According to r2SCAN, scandium-doped ZrO2, antipolar orthorhombic phase (Pbca), 12.5% of cation sites doped, 3.12% of oxygen sites vacant as compensation (+2% biaxial strain relative to the polar phase's (111) plane, lowest-energy orientation for this phase, one Zr28Sc4O62 SQS cell) (remark: not checked against measurements) has a minimum pseudocubic lattice parameter of 5.098 Å, a pseudocubic lattice parameter bpc, with apc ≤ bpc ≤ cpc of 5.154 Å and a longest pseudocubic lattice constant of 5.275 Å. According to r2SCAN+rVV10, antipolar orthorhombic (Pbca) HfO2 with La on 9.38% of the cation sites and V on 9.38% of the cation sites (stress-free, one quasi-random Hf26La3V3O64 cell) (remark: not checked against measurements) has a minimum pseudocubic lattice parameter of 5.027 Å, a pseudocubic lattice parameter bpc, with apc ≤ bpc ≤ cpc of 5.086 Å and a longest pseudocubic lattice constant of 5.243 Å.